At the r²SCAN+rVV10 level, YKTe2 (R-3m, rhombohedral) shows a mean Bader basin volume (K) of 22.2 Å³, a mean Bader basin volume (Y) of 16.6 Å³ and a mean Bader basin volume (Te) of 50.5 Å³.
At the DFT (r2SCAN) level, In2Co (P-1, triclinic) shows a mean Bader basin volume (Co) of 14.6 Å³ and a mean Bader basin volume (In) of 20.5 Å³.
At the r²SCAN+rVV10 level, Ac4N2S3 (Pnnm, orthorhombic) shows a mean Bader basin volume (Ac) of 25.1 Å³, a mean Bader basin volume (N) of 19.6 Å³ and a mean Bader basin volume (S) of 30.8 Å³.
At the DFT (r2SCAN) level, AgSnSeF (P4/nmm) shows a mean Bader basin volume (Ag) of 18.4 Å³, a mean Bader basin volume (Sn) of 20.2 Å³, a mean Bader basin volume (Se) of 26.2 Å³ and a mean Bader basin volume (F) of 13.2 Å³.
At the DFT (r2SCAN) level, Mg4Al3 (C2/m) shows a mean Bader basin volume (Mg) of 7.6 Å³ and a mean Bader basin volume (Al) of 35.3 Å³.
At the DFT (r2SCAN) level, BiIn3Zr12 (Pmmm, orthorhombic) shows a mean Bader basin volume (Zr) of 20.3 Å³, a mean Bader basin volume (In) of 29.2 Å³ and a mean Bader basin volume (Bi) of 31.7 Å³.
At the r²SCAN+rVV10 level, Ba2SnTe5 (Pnma) shows a mean Bader basin volume (Ba) of 28.4 Å³, a mean Bader basin volume (Sn) of 25.1 Å³ and a mean Bader basin volume (Te) of 42.2 Å³.
According to DFT (r2SCAN), Zn4Rh5Mg (P4/mmm, tetragonal) has a mean Bader basin volume (Mg) of 5.0 Å³, a mean Bader basin volume (Rh) of 17.7 Å³ and a mean Bader basin volume (Zn) of 10.5 Å³.
According to r²SCAN+rVV10, Sb2S3 (antimony trisulfide) (C2/m, monoclinic) has a mean Bader basin volume (Sb) of 22.5 Å³ and a mean Bader basin volume (S) of 29.2 Å³.
At the r²SCAN+U level, V5Sn3Li4O16 (P1, triclinic) shows a mean Bader basin volume (Li) of 3.0 Å³, a mean Bader basin volume (Sn) of 9.8 Å³, a mean Bader basin volume (V) of 8.0 Å³ and a mean Bader basin volume (O) of 13.8 Å³.
At the DFT (r2SCAN) level, Ni2Zr4H9 (P-1, triclinic) shows a mean Bader basin volume (Zr) of 13.2 Å³, a mean Bader basin volume (Ni) of 14.8 Å³ and a mean Bader basin volume (H) of 5.4 Å³.
At the r²SCAN+U level, CoTi2O5 (C2/c) shows a mean Bader basin volume (Co) of 9.1 Å³, a mean Bader basin volume (Ti) of 7.0 Å³ and a mean Bader basin volume (O) of 12.4 Å³.
According to DFT (r2SCAN), Zn6NbHf2 (P6/mmm, hexagonal) has a mean Bader basin volume (Hf) of 15.3 Å³, a mean Bader basin volume (Nb) of 16.6 Å³ and a mean Bader basin volume (Zn) of 16.2 Å³.
At the DFT (r2SCAN) level, Bi14MoO24 (P1) shows a mean Bader basin volume (Bi) of 20.5 Å³, a mean Bader basin volume (Mo) of 11.4 Å³ and a mean Bader basin volume (O) of 15.3 Å³.
At the DFT (r2SCAN) level, Zn4Ag2Mg3 (C2/m, monoclinic) shows a mean Bader basin volume (Mg) of 7.0 Å³, a mean Bader basin volume (Ag) of 25.6 Å³ and a mean Bader basin volume (Zn) of 20.6 Å³.
According to DFT (r2SCAN), CoMnTa4 (I422, tetragonal) has a mean Bader basin volume (Ta) of 16.4 Å³, a mean Bader basin volume (Mn) of 14.1 Å³ and a mean Bader basin volume (Co) of 15.0 Å³.
According to DFT (r2SCAN), Ni2Co13 (P-1, triclinic) has a mean Bader basin volume (Co) of 10.9 Å³ and a mean Bader basin volume (Ni) of 11.2 Å³.
At the r²SCAN+rVV10 level, K2HgPt(CN)6·2H2O (P2_1/c, monoclinic) shows a mean Bader basin volume (H) of 2.3 Å³.
According to DFT (r2SCAN), Ba2Pd5In3 (Ibam) has a mean Bader basin volume (Ba) of 26.1 Å³, a mean Bader basin volume (Pd) of 23.9 Å³ and a mean Bader basin volume (In) of 21.5 Å³.
According to DFT (r2SCAN), Ni5Sc4Ca (P4/mmm, tetragonal) has a mean Bader basin volume (Ca) of 13.9 Å³, a mean Bader basin volume (Sc) of 10.8 Å³ and a mean Bader basin volume (Ni) of 21.2 Å³.
At the DFT (r2SCAN) level, Ni3Tl2S4 (Fmmm, orthorhombic) shows a mean Bader basin volume (Tl) of 28.9 Å³, a mean Bader basin volume (Ni) of 12.2 Å³ and a mean Bader basin volume (S) of 23.1 Å³.
According to DFT (r2SCAN), CrP (P-6m2) has a mean Bader basin volume (Cr) of 9.5 Å³ and a mean Bader basin volume (P) of 14.7 Å³.
At the DFT (r2SCAN) level, Ba (barium) (Fm-3m, cubic) shows a mean Bader basin volume (Ba) of 67.1 Å³.
At the DFT (r2SCAN) level, Y3Au2Si3 (Cmcm) shows a mean Bader basin volume (Y) of 16.0 Å³, a mean Bader basin volume (Au) of 25.0 Å³ and a mean Bader basin volume (Si) of 21.2 Å³.